First-principles data

[r2SCAN] MnPd4Cu3 (#123): magnetization M = 0.59 μB per atom
[PBEsol] NbMoAs4 (#10), (1+1) SL: volume = 17.1 A^3/atom